| formula | symmetry | system | theory | calculated direct band gap [eV] | expt. |
|---|---|---|---|---|---|
| HgZn3SeTe3 | Amm2 | - | DFT-r2SCAN | 0.473 | - |
| InAlTe3 | Cmc2_1 | - | DFT (LDA) | 0.638 | - |
| kesterite Cu2ZnSnS4 | - | - | GLLB-SC | 1.201 | - |
| RbCdYBr5Cl | P1 | +2% uniaxial deformation along [001] | AM05 | 3.360 | - |
| B3N2P | I-4m2 | ε_biax = -0.75% in the (110) plane | DD-r2SCANH | 2.724 | - |
| tetragonal YNbO4 | I4_1/a | ε_biax = +2.4% in the (001) plane | DFT-r2SCAN | 4.393 | unstrained YNbO4 (C2/c): optical gap = 4.3 eV (luminescence excitation spectrum) |
| Hf2Pt2TlSb | I-42d | - | DFT-HSE06 | 1.088 | - |
| SrAgP | P6_3/mmc | - | DFT-HSE06 | 0.932 | - |
| MgAg2SnSe4 | I-4 | - | DFT-HSE06 | 1.317 | - |
| Sc2B3N5 | Imm2 | - | DFT-HSE06 | 0.605 | - |
| Al2O3 | R3m | fixed Ga2O3 cell | DD-r2SCANH | 6.622 | unstrained Al2O3 (α, R-3c): band gap = 8.8 eV (direct) |
| chalcopyrite CuGaSe2 | - | at p = 1 GPa | rev-vdW-DF2 | 0.187 | CuGaSe2 (chalcopyrite, I-42d) at ambient pressure: band gap = 1.68 eV |